{"formula": "Ga(C2H5)3 + CH3SH → Ga(C2H5)2(CH3S) + C2H6 TS (protolysis, gas phase)", "case": "reaction path with spin multiplicity 1", "xc": "ωB97X-D3(BJ)", "Ga-C distance (breaking bond) [Å]": 2.17, "Ga-C Mayer bond order (breaking bond)": 0.63, "H-S distance (breaking bond) [Å]": 1.59, "H-S Mayer bond order (breaking bond)": 0.55, "Ga-S distance (forming bond) [Å]": 2.45, "Ga-S Mayer bond order (forming bond)": 0.53}
{"formula": "Ga(C2H5)3 + HBr → Ga(C2H5)2Br + C2H6 TS (protolysis, gas phase)", "case": "reaction path with spin multiplicity 1", "xc": "ωB97X-D3(BJ)", "Ga-C distance (breaking bond) [Å]": 2.08, "Ga-C Mayer bond order (breaking bond)": 0.76, "H-Br distance (breaking bond) [Å]": 1.57, "H-Br Mayer bond order (breaking bond)": 0.65, "Ga-Br distance (forming bond) [Å]": 2.76, "Ga-Br Mayer bond order (forming bond)": 0.31}